| crystal | system | functional | remark | lowest removal energy found among the sites, with any ligands supplied by the surface [eV] |
|---|---|---|---|---|
| Nb(110) slab, initially bare, with O surface coverage of 13.0 atoms per square nanometre | removal of one surface atom as NbO2(g), cell area 0.92 nm² | r2SCAN+rVV10 | not checked against measurements; an upper bound | 8.21 |
| diamond(100)-(2×1), with one H on each dimer atom, after replacing 4.0 H per nm² by Cl | removal of one surface atom as CCl2(g), cell area 1.01 nm² | RPBE//r2SCAN+rVV10 | not checked against measurements; an upper bound | 7.80 |